Calculated properties

With a calculation of effective masses (r²SCAN on HSE06+D3's structure, without spin-orbit coupling), we obtain for In3AsSe3 (space group P3m1) a mean hole mass of 1.07 mₑ, a density-of-states mass of the electrons of 0.09 mₑ, an electron mass in the lightest direction of 0.09 mₑ, an electron mass in the heaviest direction of 0.10 mₑ, an electrons' distance to the next band at their edge of 1.55 eV and a density-of-states mass of the holes of 2.66 mₑ. With r²SCAN, averaged at 300 K, we obtain for CsHgScI6 (space group P2/m) a mean hole mass of 1.35 mₑ. Calculations on SnGeI4 (space group P2/m) with a calculation of effective masses (r²SCAN on HSE06+D3's structure, without spin-orbit coupling) yield a mean hole mass of 0.98 mₑ, a density-of-states mass of the electrons of 0.41 mₑ, an electron mass in the lightest direction of 0.25 mₑ, an electron mass in the heaviest direction of 1.42 mₑ, an electrons' distance to the next band at their edge of 0.49 eV and a density-of-states mass of the holes of 1.81 mₑ. Calculations on cubic CaSiO3 perovskite with a calculation of effective masses (r²SCAN on HSE06's structure, without spin-orbit coupling) yield a mean hole mass of 1.52 mₑ, a density-of-states mass of the electrons of 0.39 mₑ, an electron mass in the lightest direction of 0.40 mₑ, an electron mass in the heaviest direction of 0.40 mₑ, an electrons' distance to the next band at their edge of 0.77 eV and a density-of-states mass of the holes of 3.91 mₑ. With r²SCAN, averaged at 300 K, we obtain for K2PbIn2O6 (space group C2/m) a mean hole mass of 4.14 mₑ. With r²SCAN, averaged at 300 K, we obtain for TlCuMnSe2 (space group I-4m2) a mean hole mass of 1.01 mₑ. Calculations on In2ZrSi3O9 (space group P6_3/m) with r²SCAN, averaged at 300 K yield a mean hole mass of 1.23 mₑ. Calculations on NaTlSe (space group P4/nmm) with r²SCAN, averaged at 300 K yield a mean hole mass of 0.82 mₑ. With r²SCAN+rVV10, averaged at 300 K, we obtain for K2CdSn (space group Cmcm) a mean hole mass of 0.76 mₑ. With r²SCAN+rVV10, averaged at 300 K, we obtain for CaAl2Si2-type BaCd2As2 a mean hole mass of 0.36 mₑ. With r²SCAN+rVV10, averaged at 300 K, we obtain for KSH (space group R3m) a mean hole mass of 1.83 mₑ. With r²SCAN, averaged at 300 K, we obtain for KNa2BO3 (space group Pmmn) a mean hole mass of 2.72 mₑ. With a calculation of effective masses (r²SCAN on HSE06's structure, without spin-orbit coupling), we obtain for MgGeO3 (space group R-3c) a mean hole mass of 1.92 mₑ, a density-of-states mass of the electrons of 0.39 mₑ, an electron mass in the lightest direction of 0.34 mₑ, an electron mass in the heaviest direction of 0.43 mₑ, an electrons' distance to the next band at their edge of 3.88 eV and a density-of-states mass of the holes of 6.32 mₑ. Calculations on RbI2 (space group P-1) with r²SCAN, averaged at 300 K yield a mean hole mass of 2.23 mₑ. With r²SCAN, averaged at 300 K, we obtain for BiSI (space group Pnma) a mean hole mass of 1.03 mₑ. With r²SCAN+rVV10, averaged at 300 K, we obtain for RbHgAuSe2 (space group Pccm) a mean hole mass of 1.54 mₑ. Calculations on AlGeSbO6 (space group P312) with a calculation of effective masses (r²SCAN on HSE06's structure, without spin-orbit coupling) yield a mean hole mass of 2.33 mₑ, a density-of-states mass of the electrons of 0.27 mₑ, an electron mass in the lightest direction of 0.26 mₑ, an electron mass in the heaviest direction of 0.29 mₑ, a density-of-states mass of the holes of 6.68 mₑ and a hole mass in the lightest direction of 0.86 mₑ. Calculations on TlBa2BiS4 (space group C2/m) with r²SCAN+rVV10, averaged at 300 K yield a mean hole mass of 0.38 mₑ. Calculations on LaAcO2Te (space group Cmmm) with r²SCAN, averaged at 300 K yield a mean hole mass of 0.80 mₑ. Calculations on LuSnSbO6 (space group P312) with a calculation of effective masses (r²SCAN on HSE06's structure, without spin-orbit coupling) yield a mean hole mass of 5.52 mₑ, a density-of-states mass of the electrons of 0.35 mₑ, an electron mass in the lightest direction of 0.34 mₑ, an electron mass in the heaviest direction of 0.40 mₑ, an electrons' distance to the next band at their edge of 3.49 eV and a density-of-states mass of the holes of 20.94 mₑ. With r²SCAN+rVV10, averaged at 300 K, we obtain for TaSe2Cl2 (space group C2/m) a mean hole mass of 1.57 mₑ. Calculations on AuGaS3 (space group Pmma) with a calculation of effective masses (r²SCAN on HSE06+D3's structure, without spin-orbit coupling) yield a mean hole mass of 0.89 mₑ, a density-of-states mass of the electrons of 0.43 mₑ, an electron mass in the lightest direction of 0.26 mₑ, an electron mass in the heaviest direction of 0.36 mₑ, an electrons' distance to the next band at their edge of 0.88 eV and a density-of-states mass of the holes of 1.27 mₑ. With r²SCAN+rVV10, averaged at 300 K, we obtain for KAgSe (space group P4/nmm) a mean hole mass of 0.89 mₑ. With r²SCAN+D4, averaged at 300 K, we obtain for Sc2O2ICl (space group Pmm2) a mean hole mass of 0.59 mₑ. With r²SCAN+rVV10, averaged at 300 K, we obtain for CuGeSiP3 (space group Cc) a mean hole mass of 0.34 mₑ. Calculations on CdI2 (space group Pmma) with r²SCAN, averaged at 300 K yield a mean hole mass of 1.19 mₑ. Calculations on Ba2ZnMoO6 (space group Fm-3m) with a calculation of effective masses (r²SCAN on HSE06's structure, without spin-orbit coupling) yield a mean hole mass of 1.03 mₑ, a density-of-states mass of the electrons of 3.39 mₑ, an electron mass in the lightest direction of 1.59 mₑ, an electron mass in the heaviest direction of 1.59 mₑ, an electrons' distance to the next band at their edge of 0.90 eV and a density-of-states mass of the holes of 9.64 mₑ. Calculations on SbSeBr (space group Pnma) with r²SCAN+D4, averaged at 300 K yield a mean hole mass of 0.96 mₑ. Calculations on InSeBr (space group C2/m) with r²SCAN+rVV10, averaged at 300 K yield a mean hole mass of 1.01 mₑ. With r²SCAN+rVV10, averaged at 300 K, we obtain for Tl3SbS4 (space group P-1) a mean hole mass of 0.99 mₑ. With r²SCAN, averaged at 300 K, we obtain for α-HfNI a mean hole mass of 0.43 mₑ. When ZnTe (phase not stated) is measured, the hole mass is 0.6 m_e (weighted average). With r²SCAN, averaged at 300 K, we obtain for hexagonal ZnTe (space group P6_3mc) a mean hole mass of 0.77 mₑ.